When NaAcN₂H₂ in #8 is calculated with DFT (r2SCAN), the heat of formation is -0.8 eV/atom.
When BiAsSe in Pnma is calculated with r2SCAN+rVV10, the modulus of elasticity in shear is 25 GPa and the Young's modulus is 61 GPa.
When Sr₃Mg₂RuO₃ in #129 is calculated with DFT (r2SCAN), the γ (most stable face and termination) is 0.59 J/m² and the work function Φ for the most stable facet and termination is 1.03 eV.
We ran DFT (r2SCAN) on Pd₇Au in #225 and found that its atomic volume is 15 Å³ per atom.